First-principles data

| crystal | space group | system | theory | remark | result |
|---|---|---|---|---|---|
| PtV2O6 | P-1 | (1-10) surface, on: cation | DFT-r2SCAN | - | adsorption energy of CO on a metal or metalloid ion -0.41 eV; adsorption energy of H2O on a metal or metalloid ion -0.98 eV; adsorption energy of CO on a metal or metalloid ion less that of H2O 0.56 eV |
| rhombohedral La3 O6 Sc1 | R3̄ | - | DFT-r2SCAN | - | shear modulus 45 GPa; Young's modulus 121 GPa |
| tetragonal niobium oxide phosphate | - | - | the study of doping limits (r2SCAN+rVV10, against HSE06's band edges) | - | n-type doping limit below the conduction-band bottom -0.69 eV |
| rhombohedral thulium(III) carbodiimide | - | - | DFT-HSE06 | 4f levels left out | theoretical band gap 5.40 eV |
| hexagonal Ba2 Ge3 Ru1 | P6̄2m | - | DFT-r2SCAN | - | formation energy -0.53 eV/atom |
| tetragonal N1 Te1 U1 | P4/nmm | - | DFT-r2SCAN | - | formation energy -1.32 eV/atom |
| orthorhombic Ge1 Mn2 O6 | Pmma | (001) surface | DFT-r2SCAN | - | adsorption energy of NH3 on a metal or metalloid ion -1.76 eV |
| rhombohedral As2 K1 Sc3 Te2 | R3̄m | - | DFT-r2SCAN | - | density 4.66 g/cm³; energy above competing phases 49 meV/atom; cohesive energy 4.39 eV/atom; states at Fermi level 0.11 per eV per atom |
| hexagonal As2 Ca6 Ga2 Se5 | P6₃/mmc | - | r2SCAN+rVV10 | - | bulk modulus 57 GPa |
| orthorhombic Co1 Te4 W1 | Pmn2₁ | - | DFT-r2SCAN | the magnetic order is undecided | largest atomic moment 0.71 μB; magnetisation 0.04 T; size of the spin polarisation at Fermi level 72 %; lead of parallel spins over the best other order 1 meV per magnetic atom |
| hexagonal C4 Hg2 Sc2 Ta3 | P6₃/mmc | (0001) surface | the study of adsorption in HSE06 (starting from r2SCAN's structures) | - | adsorption energy of O by HSE06 1.91 eV |
| Pb2LuTaO6 | Pnma | - | r2SCAN+rVV10 | - | net magnetic moment 0.00 μB/atom |
| monoclinic Mg3 Nb2 O8 | C2/m | - | DFT-r2SCAN | without LO-TO splitting | highest zone-center phonon frequency 853 cm-1 |
| tetragonal copper(II) aluminate (CuAl₂O₄) | P4₁22 | (112) surface | r2SCAN+U | - | surface energy 1.55 J/m2 |
| monoclinic Ca1 Cd1 P2 S6 | C2 | - | DFT-r2SCAN | - | electronic permittivity by r2SCAN 4.93 |
| tetragonal Ba1 Hf1 Na1 O6 Sb1 | P4/nmm | - | DFT-HSE06 | - | theoretical least direct gap 5.38 eV; density 6.94 g/cm³; energy above competing phases 19 meV/atom |